Calculated properties

We ran r2SCAN meta-GGA on NiAs-type TiSe and found that its density of electronic states g(E) within roughly 0.2 eV on either side of the Fermi level is 0.645 states/eV per atom and its Fermi velocity averaged over the Fermi surface is 2.569 10⁵ m/s.
When Mg2HgSeTe2 (space group I-4m2, tetragonal) is calculated with PBEsol+D3, the atomic volume is 30.9 Å3/atom.